Calculated properties

compound & space group & system & functional & remark & energy of formation [eV/atom] & measured \\
\hline
NbSnS$_4$ & P2/m, no. 10 & - & PBE+D3(BJ) & - & -0.75 & - \\
ZrTiSe2Te2 & Pm & sheet, 1 layer & LDA & - & -0.97 & - \\
WSSe & R3m & sheet, 1 layer & LDA & - & -0.78 & - \\
Ta2VB6 & R-3m & - & r²SCAN & - & -0.70 & - \\
hexagonal Na3Bi & P63/mmc & - & r²SCAN & - & -0.51 & formation enthalpy = -190.5 kJ/mol \\
B1 BaO & - & - & PBE+D4 & doubtful: it includes the strain energy of another functional's geometry & -2.60 & formation enthalpy = -133.5 kcal/mol (298 K) \\
MnNiTe$_2$ & R$\bar{3}$m, no. 166 & - & PET-OMat-S (machine-learned potential) & - & -0.03 & - \\
WMoSe$_2$Te$_2$ & P$\bar{6}$m2, no. 187 & - & PW91 & doubtful: it includes the strain energy of another functional's geometry & -0.35 & - \\
AgCuAs2S2 & Pmn21 & - & GGA-PBEsol & - & -0.12 & - \\
SiGe3O8 & C2 & - & GGA-PBEsol & doubtful: it includes the strain energy of another functional's geometry & -1.98 & - \\
LaScTa2O8 & C2 & - & GGA-PBEsol & doubtful: it includes the strain energy of another functional's geometry & -3.26 & - \\
NbWSi$_4$ & Cmmm, no. 65 & - & vdW-DF-cx & doubtful: it includes the strain energy of another functional's geometry & -0.45 & - \\
CsRbAs$_2$O$_4$ & Pmc2$_1$, no. 26 & - & PW91 & doubtful: it includes the strain energy of another functional's geometry & -1.50 & - \\
Sc$_5$AlIn$_2$N$_8$ & P2, no. 3 & - & GGA-PBEsol & - & -1.37 & - \\
TiVW$_2$O$_{10}$ & Pmm2, no. 25 & - & GGA-PBEsol & doubtful: it includes the strain energy of another functional's geometry & -2.30 & - \\
InGaScAlO$_6$ & Cm, no. 8 & - & GGA-PBE & - & -2.37 & - \\